Calculated properties

ZrSn<sub>3</sub>S<sub>7</sub>Te (P3m1, trigonal), uniaxial [1-100] strain of -0.8%; r²SCAN+rVV10; density of states within about 0.4 eV of the Fermi level 0.164 states/eV per atom; energy relative to the unstrained cell 0.539 meV/atom; uniaxial stress, positive in tension -0.838 GPa
Sc<sub>2</sub>BiSbO<sub>8</sub> (Cmmm, orthorhombic); r2SCAN meta-GGA; transverse speed of sound in a polycrystal 3.806 km/s; elastic Debye temperature 545.6 K
Pb<sub>2</sub>Se<sub>3</sub> (R-3m, rhombohedral); HSE06 hybrid DFT; computed band gap 0.0 eV
TaPt<sub>5</sub> (C2/m, monoclinic); DFT-LDA; formation energy -0.6 eV per atom
Pb<sub>3</sub>Hg<sub>2</sub>S<sub>2</sub>Te<sub>3</sub> (Cm, monoclinic); DFT (PBEsol); shortest distance from Te to its first shell of neighbours 2.751 Å; longest distance from Te to its first shell of neighbours 3.239 Å
CoMn<sub>2</sub>TiO<sub>6</sub> (R3, rhombohedral); r2SCAN meta-GGA; magnetic moment 0.5 μB per atom
Ca<sub>2</sub>In (Cmcm, orthorhombic); r²SCAN+D3(BJ) (remark: doubtful: the cell's symmetry or starting geometry may have kept it from a lower structure); density of states within about 0.2 eV of the Fermi level 0.687 states/eV per atom
YSc<sub>2</sub>Ge<sub>4</sub> (Immm, orthorhombic); DFT-LDA (remark: doubtful: it includes the strain energy of another functional's geometry); formation energy -0.8 eV per atom